## gaseous N(OH), name: hydroxonitrogen
binary-encounter-Bethe (BEB) theory on Hartree-Fock orbitals with an ωB97M-V threshold results
remark: not checked against measurements
peak total electron-impact ionization cross section: 3.30 Å²
electron energy at the peak of the ionization cross section: 98 eV

## gaseous CF2ClI, name: chlorodifluoroiodomethane
binary-encounter-Bethe (BEB) theory on Hartree-Fock orbitals with an ωB97M-V threshold results
remark: not checked against measurements
peak total electron-impact ionization cross section: 10.6 Å²
electron energy at the peak of the ionization cross section: 78 eV

## gaseous GaBr2, name: gallium dibromide
binary-encounter-Bethe (BEB) theory on Hartree-Fock orbitals with an ωB97M-V threshold results
remark: not checked against measurements
peak total electron-impact ionization cross section: 10.8 Å²
electron energy at the peak of the ionization cross section: 62 eV

## gaseous RhMe2, name: dimethylrhodium
binary-encounter-Bethe (BEB) theory on Hartree-Fock orbitals with an ωB97M-V threshold results
remark: not checked against measurements; Hartree-Fock's electronic state may differ from DFT's
peak total electron-impact ionization cross section: 12.2 Å²
electron energy at the peak of the ionization cross section: 74 eV